Calculated properties

Within GFN1-xTB (tight binding), tetragonal CoSi2 (space group I4/mcm) (under 1.5 GPa pressure) is found to have a lowest ω_opt(Γ) (< 0 if imaginary) of 83.52 cm⁻¹. Within HSE06, hexagonal VCoGe (space group P6_3/mmc) ((0001) in-plane biaxial strain of -0.8%) is found to have a lowest ω_opt(Γ) (< 0 if imaginary) of 22.88 cm⁻¹. Within GGA-PBEsol, orthorhombic AgZrZn2 (space group Amm2) is found to have a lowest ω_opt(Γ) (< 0 if imaginary) of 74.20 cm⁻¹, an electron-phonon coupling constant λ of 0.583 and an average distance an electron travels between collisions at 300 K of 4.296 nm. Within r²SCAN, tetragonal Au3Zn (space group P4/mmm) is found to have a lowest ω_opt(Γ) (< 0 if imaginary) of 58.29 cm⁻¹, a phonon-limited basal-plane resistivity at 300 K of 7.110 uOhm cm, a c-axis electron-phonon resistivity at 300 K of 7.923 uOhm cm, an electron-phonon coupling constant λ of 0.439 and an average distance an electron travels between collisions at 300 K of 12.93 nm. Within GGA-PBEsol, orthorhombic CdZn2S3 (space group Cmc2_1) is found to have a lowest ω_opt(Γ) (< 0 if imaginary) of 43.08 cm⁻¹, a κ_l,avg (300 K) of 10.91 W/(m·K) and an isotopically pure lattice thermal conductivity κ_pure at 300 K, averaged over x, y and z of 11.49 W/(m·K). tetragonal Sc2Zr2FeRuCo2 (space group I4mm) ((001) biaxial strain, ε_∥ = +2.4%, ε_⊥ = 0) was studied in PET-OMat-S (machine-learned potential), where its lowest ω_opt(Γ) (< 0 if imaginary) equals 104.4 cm⁻¹. orthorhombic WRu3 (space group Pmm2) was studied in MACE-MPA-0 (machine-learned potential), where its lowest ω_opt(Γ) (< 0 if imaginary) equals 98.31 cm⁻¹. Within GGA-PBEsol, hexagonal MnCoGe (space group P63/mmc) (+0.8% biaxial strain in the (10-10) plane) is found to have a lowest ω_opt(Γ) (< 0 if imaginary) of 99.92 cm⁻¹. Within PET-OMAD-S (machine-learned potential), monoclinic SrGeNb2O8 (space group C2/m) ((001) biaxial strain, ε_∥ = -3%, ε_⊥ = 0) is found to have a lowest ω_opt(Γ) (< 0 if imaginary) of 28.72 cm⁻¹. Within PET-OMAD-S (machine-learned potential), trigonal Sc2GaAlN4 (space group P3m1) is found to have a lowest ω_opt(Γ) (< 0 if imaginary) of 103.2 cm⁻¹. Within GGA-PBEsol, orthorhombic GePb3C3Sn (space group Amm2) is found to have a lowest ω_opt(Γ) (< 0 if imaginary) of 28.10 cm⁻¹. trigonal In4Al2N3Sb3 (space group P3m1) was studied in MACE-MPA-0 (machine-learned potential), where its lowest ω_opt(Γ) (< 0 if imaginary) equals 17.39 cm⁻¹. Pb2ZnSe2Te (space group P-3m1) was studied in r²SCAN, where its lowest ω_opt(Γ) (< 0 if imaginary) equals -47.22 cm⁻¹. CeFeGe3 (space group I4mm) (at 7.5 GPa) was studied in GGA-PBEsol, where its lowest ω_opt(Γ) (< 0 if imaginary) equals 117.1 cm⁻¹. Within SevenNet-l3i5 (machine-learned potential), orthorhombic W2RuNi (space group Pmm2) is found to have a lowest ω_opt(Γ) (< 0 if imaginary) of 42.07 cm⁻¹. CdHg4SSe4 (space group I-4m2) was studied in r²SCAN, where its lowest ω_opt(Γ) (< 0 if imaginary) equals 15.93 cm⁻¹.